DFT results

[DFT (LDA)] cation-codoped polar orthorhombic ZrO2 containing Ga (6.25% of cation sites) and Ta (6.25% of cation sites), fully relaxed Zr28Ga2Ta2O64 supercell, one special quasi-random structure (remark: not checked against measurements): tr(ε_∞)/3 = 5.51
[DFT-HSE06] t-phase ZrO2 (P42/nmc) doped with 6.25% Nb (cation-site basis) and 3.12% N (anion-site basis), fully relaxed Zr30Nb2O62N2 supercell, one special quasi-random structure (remark: not checked against measurements): tr(ε_∞)/3 = 4.87
[DFT-r2SCAN] tetragonal (P42/nmc) HfO2 co-doped with 12.5 at.% Lu and 12.5 at.% Ta (cation basis), fully relaxed Hf24Lu4Ta4O64 supercell, one special quasi-random structure (remark: not checked against measurements; the tetragonal cell is distorted, and is tetragonal only on average): tr(ε_∞)/3 = 4.74
[DFT (LDA)] Zn-doped monoclinic Hf0.5Zr0.5O2 (P21/c) with Zn on 6.25% of cation sites and charge-compensating vacancies on 3.12% of O sites, fully relaxed Hf15Zr15Zn2O62 supercell, one special quasi-random structure (remark: not checked against measurements): tr(ε_∞)/3 = 5.04
[DFT (LDA)] aluminum-doped tetragonal Hf0.5Zr0.5O2 (space group P42/nmc) with Al on 6.25% of its cation sites and compensating vacancies on 1.56% of its O sites, coherent with the (111) plane of the polar phase at -2% biaxial strain, in its own most stable orientation, one SQS supercell (Hf15Zr15Al2O63) (remark: not checked against measurements; the tetragonal cell is distorted, and is tetragonal only on average): tr(ε_∞)/3 = 5.19
[DFT-r2SCAN] t-phase (P42/nmc) Hf0.25Zr0.75O2 with an uncompensated O-vacancy concentration of 3.12% of O sites, fully relaxed Zr24Hf8O62 supercell, one special quasi-random structure (remark: not checked against measurements): tr(ε_∞)/3 = 5.42
[DFT-r2SCAN] cation-codoped polar orthorhombic Hf0.5Zr0.5O2 containing Lu (3.12% of cation sites) and Ta (3.12% of cation sites), fully relaxed Hf15Zr15LuTaO64 supercell, one special quasi-random structure (remark: not checked against measurements): tr(ε_∞)/3 = 4.88
[r2SCAN+rVV10] polar orthorhombic ZrO2 (space group 29) with cation-site Sr at 9.38% and compensating O vacancies on 4.69% of the O sublattice, fully relaxed Zr29Sr3O61 supercell, one special quasi-random structure (remark: not checked against measurements): tr(ε_∞)/3 = 4.82
[DFT (LDA)] monoclinic (P21/c) HfO2 with Sr on 6.25% of the cation sites and compensating vacancies on 3.12% of the O sites, with the dopants filling adjacent cation planes in turn, normal to the polar phase's c axis, stress-free, Hf30Sr2O62 cell (remark: not checked against measurements): tr(ε_∞)/3 = 4.87
[DFT-HSE06] polar orthorhombic HfO2 (space group 29) with cation-site Y at 6.25% and compensating O vacancies on 1.56% of the O sublattice, fully relaxed Hf30Y2O63 supercell, one special quasi-random structure (remark: not checked against measurements): tr(ε_∞)/3 = 4.36
[DFT-PBEsol] monoclinic (P21/c) ZrO2 with Sb on 6.25% of the cation sites and compensating vacancies on 1.56% of the O sites, stress-free, one quasi-random Zr30Sb2O63 cell (remark: not checked against measurements): tr(ε_∞)/3 = 5.46
[DFT-r2SCAN] monoclinic Hf0.5Zr0.5O2 (P21/c) alloyed with Y and Ta at 3.12% and 3.12% of the metal sites, respectively, fully relaxed Hf15Zr15YTaO64 supercell, one special quasi-random structure (remark: not checked against measurements): tr(ε_∞)/3 = 4.71
[DFT-HSE06] vacancy-compensated, anion-doped Pca2₁ HfO2 with N on 6.25% of anion sites and 3.12% of O sites empty, Hf32O58N4 supercell, cell shape and volume relaxed to zero stress (remark: not checked against measurements): tr(ε_∞)/3 = 4.58
[DFT-HSE06] P42/nmc-phase Hf0.5Zr0.5O2 with 3.12% Mg cation substitution, charge-compensated by vacancies on 1.56% of O sites, plus uncompensated vacancies on another 3.12% of O sites, fully relaxed Zr16Hf15MgO61 supercell, one special quasi-random structure (remark: not checked against measurements; the tetragonal cell is distorted, and is tetragonal only on average; the cell is held, and may deform if free): tr(ε_∞)/3 = 4.92
[DFT (LDA)] polar orthorhombic Hf0.5Zr0.5O2 (space group 29) with cation-site Y at 18.8% and compensating O vacancies on 4.69% of the O sublattice, fully relaxed Hf13Zr13Y6O61 supercell, one special quasi-random structure (remark: not checked against measurements; the polar phase is strongly distorted; a more distorted form of the stress-free polar phase is lower): tr(ε_∞)/3 = 5.07
[DFT-HSE06] tetragonal (P42/nmc) ZrO2 co-doped with 12.5 at.% Gd and 12.5 at.% Ta (cation basis), fully relaxed Zr24Gd4Ta4O64 supercell, one special quasi-random structure (remark: not checked against measurements): tr(ε_∞)/3 = 4.68